[r2SCAN+U+rVV10] Cd1 Cl5 K1 Mn1 in C2/c, No. 15: antiferromagnetic ordering temperature = 2.5 K, mean-field ordering temperature = 3.4 K, Θ_CW = -3.4 K, bandwidth of the spin-wave dispersion = 0.35 meV, maximum magnon velocity v_max = 0.26 km/s, slowest magnon speed = 0.12 km/s